{"compound": "the gas-phase ligand exchange CuI + SiH2Cl2 → CuCl + SiH2ClI", "method": "r2SCAN-D4//ωB97X-D3(BJ)", "remark": "not checked against measurements", "Δ_rH(298 K) [kJ/mol]": 58.9}
{"compound": "acid dissociation equilibrium C5H2F6O2 ⇌ H⁺ + C5HF6O2⁻ in aqueous solution", "system": "ligand, in any protonation state: hexafluoroacetylacetonate", "method": "LC-ωPBE-D3(BJ)/SMD//B3LYP-D4 with no outer waters and a literature proton hydration energy", "remark": "the same calculation in ωB97M-V/SMD missed its lab check; the method's mean absolute error on like measurements is 3.8 log units", "pKa (25 °C)": 2.3}
{"compound": "the reaction Ni(dmap)2(g) + H2(g) → Ni(s) + 2 CH3CHCHN(CH3)CH3(g) + 2 H2O(g)", "system": "dmap: 1-dimethylamino-2-propoxide", "method": "RPBE//rev-vdW-DF2", "remark": "this method missed its lab check, putting depositions too far uphill", "electronic contribution to the reaction energy [eV]": -1.01, "thermodynamic driving force as ΔG of reaction at 200 °C, each gas at 1 bar [eV]": -3.15, "thermodynamic driving force as ΔG of reaction at 300 °C, each gas at 1 bar [eV]": -3.59, "thermodynamic driving force as ΔG of reaction at 400 °C, each gas at 1 bar [eV]": -4.02}
{"compound": "pyridine adsorbed on amorphous Si3N4 with 4.3 NH2 and 4.3 NH per nm²", "system": "molecular adsorbate, areal density 0.86 nm⁻²", "method": "r2SCAN+rVV10", "remark": "one small patch, and a learned potential made the glass; the surface is metastable, as it has a lower form", "min. d(N–Si), adsorbate N to surface Si [angstrom]": 2.17}
{"compound": "first transition state for H3PO4-assisted hydrolysis of the Si–N bond in the silicon nitride cluster model Si(NHSiH3)F2-NHSiH3 in aqueous solution", "system": "3 further explicit waters, etchant at 1 mol/L, associative path; at this point: Si-O forms", "method": "ωB97M-V/SMD//B3LYP-D4", "Si-N WBO (bond to leaving group)": 0.79, "central Si atomic charge (IAO) [e]": 1.91, "IAO-derived partial atomic charge on the N being displaced [e]": -1.18, "bond order (Wiberg) of the nascent Si–O bond": 0.16}
{"compound": "low-density amorphous structure of InGaZnO4 at 5.53 grams per cubic centimetre", "system": "nearest metal to an H on metal at an O vacancy holding one H (charge -1; with two electrons trapped on metals)", "method": "DFT-r2SCAN", "remark": "such values missed their lab check; a learned potential made the glass; some sites may ionize in a larger cell; some sites aren't minima in HSE06; some sites include a lasting rearrangement of the glass; most sites are probably less stable than at charge +1", "gallium-71 quadrupolar coupling magnitude C_Q averaged across 14 sites where the atom is gallium [MHz]": 20.0, "lowest gallium-71 quadrupolar coupling magnitude C_Q across 14 sites where the atom is gallium [MHz]": 11.0, "absolute ⁷¹Ga C_Q (highest of 14 sites where that metal is Ga) [MHz]": 33.7, "⁷¹Ga NMR C_Q magnitude spread (1σ, 14 sites where that atom is Ga) [MHz]": 6.2}
{"compound": "free pair of neutral yttrium and antimony atoms", "system": "collision: head-on, energy: CM frame, electronic state: lowest found", "method": "scalar-relativistic ωB97M-V", "remark": "not checked against measurements", "closest-approach distance at 1000 eV [angstrom]": 0.699, "closest-approach distance at 3000 eV [angstrom]": 0.4929}
{"compound": "gas-phase reaction TaCl4(OiPr) → TaCl4(OH) + propene", "method": "r2SCAN-D4//PBE0-D3(BJ)", "remark": "not checked against measurements", "ΔH_rxn at 298 K [kJ/mol]": 92.1}
{"compound": "N on O's site in amorphous In-Zn oxide (In:Zn = 1:3)", "system": "at an O site originally bonded to Zn at 2.02 Å, In at 2.11 Å, In at 2.11 Å, In at 2.45 Å", "method": "HISS", "remark": "a learned potential made the glass; not checked against measurements, and a related check on crystals missed; a single hole may be bound too weakly; one site in one model", "transition level ε(+/0) measured down from the CBM [eV]": 1.28, "transition level ε(0/-) measured down from the CBM [eV]": 0.64, "transition level ε(+/0) measured from the VBM [eV]": 1.69, "transition level ε(0/-) measured from the VBM [eV]": 2.33}
{"compound": "RbCu4S3", "space_group": "P4/mmm", "system": "r2SCAN lattice parameters and atomic positions", "method": "r2SCAN + spin-orbit coupling", "v_F (Fermi-surface average) [×10⁵ m/s]": 2.69}
{"compound": "amorphous Al2O3 with 7.2 OH/nm²", "system": "reaction O-H* + Hf(MeCp)2Me2 → O-Hf(MeCp)2Me* + CH4 (Hf(MeCp)2Me2 = dimethylbis(methylcyclopentadienyl)hafnium), at a gas pressure of 10 Pa, in a 2.22 nm² simulation cell", "method": "transition-state theory on r2SCAN+rVV10", "remark": "this method missed its lab check on sticking probabilities; includes a surface proton's move; one patch of a glass that a learned potential made; the slab has a lower form", "Arrhenius E_a of the reaction from the adsorbed state at 250 °C [eV]": 0.20, "lg(A/s⁻¹) for the forward reaction of the adsorbed reactant, T = 250 °C": 11.0, "decadic logarithm of the rate coefficient in s⁻¹ for reaction out of the adsorbed state at 250 °C": 9.1}
{"compound": "Si(100)-p(2×2) (clean, buckled dimers)", "system": "N atom (bonded to 2 C and Sn; N-C 1.45 Å, N-Sn 2.04 Å) of intact adsorbed Sn(NMe2)4, at a coverage of 0.85/nm²", "method": "PBEsol ΔSCF on r2SCAN+rVV10 geometries", "remark": "its lab check passed, but had no case like this; at best metastable, as a reacted form is lower", "N 1s XPS peak position on a binding-energy scale zeroed at the adsorbate-free surface's vacuum level and calibrated with one measured line [eV]": 403.34}
{"compound": "planar-constrained hexagonal h-GaN with 25% of the cations replaced by Mg and 25% by Si", "system": "unstressed, disorder represented by a single Ga24Mg12Si12N48 quasirandom cell", "method": "DFT-r2SCAN", "remark": "not checked against measurements", "a lattice parameter [angstrom]": 3.312, "c [angstrom]": 4.482}
{"compound": "bare GaN(10-10)", "system": "Si atom (in C4H12NSi; bonded to 2 C and N, and to N of the surface) of reacted SiMe3(NMe2) (split into C4H12NSi (on Ga and N) and CH3 (on Ga)), coverage 1.01 per nm²", "method": "r2SCAN+rVV10", "remark": "other products may be lower", "r(Si-C) [angstrom]": 1.86, "r(Si-N) [angstrom]": 1.86, "adsorbate–surface Si–N bond length [angstrom]": 1.75, "Δz above the uppermost heavy atom of the adsorbate-free surface [angstrom]": 1.8}
{"compound": "bond scission in a free Mo(CO)5 molecule to form Mo(CO)4 and CO", "method": "ωB97M-V//ωB97X-D3(BJ)", "remark": "not checked against measurements", "ΔE_diss(0 K) [eV]": 1.50}
{"compound": "the aqueous cleavage of the Si-C bond of Si(OH)3-CH2Cl (a cluster model of a low-k film, as made or after a plasma) by water", "system": "3 further explicit waters, in pure water, associative path", "method": "ωB97M-V/C-PCM//B3LYP-D4", "remark": "this method missed its lab check", "ΔG of the reactant complex vs. separated reactants (25 °C) [kJ/mol]": 8.1, "ΔG(separated reactants → intermediate adduct) at 25 °C [kJ/mol]": 56.4, "ΔG‡ of TS2 for Si–C cleavage with 2 H transfers at 25 °C, measured from the separated reactants [kJ/mol]": 173.4, "ΔG_PC relative to isolated reactants (T = 25 °C) [kJ/mol]": -87.7}
{"compound": "Si22C22O33H66 supercell representing low-k OSG (SiCOH) with one terminal methyl per Si", "system": "reaction Si-O + H2O → Si-OH + H-O of one molecule with one Si-O bond, TS, one site selected for a low TS, site geometry: d(Si–O) = 1.62 Å, ∠Si–O–Si = 152°, neighbors: 3 O + 1 C (attacked Si), 2 Si (leaving O)", "method": "r2SCAN+rVV10", "remark": "the glass is a bond-switching model", "Bader effective charge of the Si being attacked [e]": 3.14, "partial charge (Bader) on the leaving O [e]": -1.57, "net Bader charge on the reacting molecule's O [e]": -1.43, "AIM charge on the hydrogen atom being transferred [e]": 0.66}
{"compound": "B substituting for Si at the coincidence interface of tetragonal MoSi2(110) with Si-terminated 3C-SiC(111)", "system": "one solute atom per 0.71 nm², matched at 4:9 surface cells, rotated by 0.1°, SiC strained by -2% and -2.3%", "method": "DFT-r2SCAN", "remark": "not checked against measurements; an idealized interface, with no sites tried inside the SiC", "ΔE_FS of a substitutional solute, bulk MoSi2 site to MoSi2 fracture surface (negative if bound) [eV]": -0.41}
{"compound": "bare anatase TiO2(101)", "system": "ordered monolayer of the thiol C12H10S (R-SH → RS* + H*, R = biphenyl-4-yl, H* on a surface anion), 3.45 molecules per nm², 2 per cell", "method": "rev-vdW-DF2", "remark": "this kind of calculation missed its lab check; protons moved, so the layer isn't quite the equation's product", "monolayer height, measured from the uncoated surface's highest atom to the molecules' highest atom with H omitted [angstrom]": 8.1}
{"compound": "InMe3 adsorbed on fluorinated monoclinic HfO2(-111), with 18.3 F per nm²", "system": "coverage 0.76 per nm², reacted: split into InC2H6 (on F) and CH3 (on Hf), 1 In-C bond opened", "method": "RPBE-D3//r2SCAN+rVV10", "remark": "not checked against measurements; the surface is metastable, as it has a lower form; other products may be lower", "adsorption energy with surface reaction, referenced to the gas-phase molecule (exothermic negative) [eV]": -1.84}
{"compound": "formation of cyclo[CHCHCHCHCHCHCHCH]* and H* from cyclo[CH2CHCHCHCHCHCHCH]* on the Cu(111) facet", "method": "harmonic transition-state theory on rev-vdW-DF2", "remark": "this method missed its lab check on barriers", "log10 of the forward rate coefficient in s⁻¹ at 200 °C": 6.2, "log10 of the forward rate coefficient in s⁻¹ at 300 °C": 7.5, "log10 of the forward rate coefficient in s⁻¹ at 400 °C": 8.5, "log10 of the reverse reaction rate per site in s⁻¹ at unit coverages and 300 °C": 5.3}
{"compound": "uncovered (110) face of tantalum", "system": "O atom (in CO; bonded to C, and to 3 Ta of the surface) of the adsorbed product of the step Ru(dmbd)(CO)3 → Ru(dmbd)(CO)2* + CO* (dmbd = 2,3-dimethylbutadiene), at a coverage of 0.81/nm²", "method": "r2SCAN on r2SCAN+rVV10 geometries", "remark": "the product may have lower forms", "Bader atomic charge q(O) in the electronic ground state [e]": -1.24, "Bader atomic charge q(O) in the core-hole final state, hole charge counted [e]": -0.80, "extra electrons in the adsorbate's Bader volumes with the core hole relative to the ground state (overestimate of charge transfer)": 0.75}
{"compound": "bixbyite In2O3", "system": "Mg_In, charge 0, spin 1/2, on the In site with 6 O at a mean 2.19 Å, about C2 symmetry, nucleus: In with 5 O at 2.12 to 2.21 Å, 2.51 Å from the atom with the most spin, mean of 2 alike", "method": "DFT-HSE06", "remark": "a lower, rearranged state exists; the isotropic part lacks core polarization", "¹¹⁵In hyperfine A-tensor eigenvalue with the smallest absolute value [MHz]": -137, "indium-115 hyperfine tensor eigenvalue with the second-largest absolute value [MHz]": -143, "largest-magnitude principal value of the ¹¹⁵In hyperfine tensor [MHz]": -144}
{"compound": "amorphous In-Ga-Zn-O (In:Ga:Zn = 4:2:3)", "system": "In atom (with a share of the trapped electrons; neighbours O at 2.06, 2.24 and 2.29 Å; H at 2.13 Å; nearest metal In at 2.75 Å; 1.7 Å from the defect) at an O vacancy holding one H (charge -1; as H on metal; the missing O was bonded to 3 In; nearest metals In at 1.7 Å, In at 2.1 Å, In at 2.3 Å, Ga at 3.0 Å and Zn at 3.1 Å)", "method": "HSE06 ΔSCF on r2SCAN geometries", "remark": "not checked against measurements; a learned potential made the glass; it may ionize in a larger cell; metals trap two of the electrons, and in HSE06 such forms are almost never as stable as charge +1; without the cell's charged background, about 0.2 eV higher per unit of positive charge", "ΔE_B(In 3d) with respect to the pristine-film In average [eV]": -0.41}
{"compound": "gas-phase reaction Ta(OH)2 → Ta(OH) + OH", "method": "r2SCAN-D4//PBE0-D3(BJ)", "remark": "not checked against measurements; a ground state's spin is unsure; spin-orbit coupling is treated only roughly", "reaction enthalpy for bond cleavage at 298 K [kJ/mol]": 579.5}
{"compound": "SrIr2B2", "space_group": "Fddd", "system": "r2SCAN-relaxed structure, a < b < c", "method": "DFT-r2SCAN", "ballistic conductance per unit area across the (111) plane [×10¹⁵ S/m²]": 0.184}
{"compound": "ZrO2", "space_group": "Pca21", "system": "interstitial Na, in the growth that favours it most, with chemical potentials relative to the elements of -0.15 eV for Na", "method": "r2SCAN with HSE06 band edges + a polaron self-interaction correction", "remark": "a lower state may be missing; not checked against measurements", "E_form at the VBM (q = 0) [eV]": 4.03}
{"compound": "Y-doped wurtzite GaN with Y on 8.33% of cation sites", "system": "(0001) thin film under -1% biaxial strain, one quasirandom Ga44Y4N48 supercell, monodomain state", "method": "DFT (LDA)", "remark": "not checked against measurements", "piezoelectric tensor component e33 [C/m2]": 1.00, "piezoelectric tensor component e31 [C/m2]": -0.62, "piezoelectric tensor component e15 [C/m2]": -0.40, "e31,f [C/m2]": -0.96}
{"compound": "α-quartz SiO2", "space_group": "P3221", "system": "P on O's site, net spin 2 μB at charge +1 and 1 μB at charge 0", "method": "HSE06 + one-dimensional multiphonon theory", "remark": "the spin is unsure; such values missed their lab check badly, and real capture can be far faster", "hole capture cross section by direct multiphonon emission at room temperature for the defect in charge state 0 [cm²]": 2e-18, "hole capture cross section by direct multiphonon emission at 150 K for the defect in charge state 0 [cm²]": 1.4e-18, "hole capture cross section by direct multiphonon emission at 450 K for the defect in charge state 0 [cm²]": 3.4e-18, "hole trapping coefficient at room temperature via direct multiphonon emission, trap charge state 0 prior to capture [cm³/s]": 1.1e-11, "activation energy of the hole capture cross section near 300 K for charge state 0 [eV]": 0.03}
{"compound": "the reaction 5 MoO2Br2(g) + 8 SiCl4(g) + 21 H2(g) → Mo5Si3(s) + 5 SiBr2Cl2(g) + 22 HCl(g) + 10 H2O(g)", "method": "ωB97M(2) with measured sublimation enthalpies and rev-vdW-DF2's formation energy of the solid", "remark": "the same calculation in ωB97M-V missed its lab check", "ΔH_rxn(298 K) [eV]": 6.15}
{"compound": "GaN(1-100)–Si3N4 interface structure", "system": "mean line of the regular Si atoms inside the amorphous Si3N4 in a stack", "method": "PBEsol ΔSCF on HSE06 geometries", "remark": "one small model of the interface", "Si 2p core-level energy below the GaN valence band maximum, with one-point calibration to experiment [eV]": 100.17}
{"compound": "orthorhombic Pca2_1 HfO2 doped with Si on 6.25% of the cation sites, with uncompensated vacancies on 3.12% of the O sites", "system": "stress-free, one SQS (Hf30Si2O62), homogeneous switching, polar layers become spacers and spacers become polar", "method": "r2SCAN+rVV10", "mean distance moved by the anions relative to the cations [angstrom]": 0.454, "average effective charge carried by an anion during switching [e]": -1.96}